Crystal	Symmetry	System	Theory	Result
Li₃Zr₂Ir₃B	R3m	[0001] axis strained by -2.25%, remaining dimensions unchanged	DFT (PBEsol)	near-Fermi-level density of states (DOS, window half-width ≈ 0.2 eV) 0.570 states/eV per atom; strain energy 5.834 meV per atom; axial stress under uniaxial loading (tensile positive) -5.857 GPa
Ta₃VSe₈	-	two-dimensional structure	DFT (PBE)	near-Fermi-level density of states (DOS, window half-width ≈ 0.2 eV) 0.390 states/eV per atom; spin polarisation near the Fermi level -14.66 %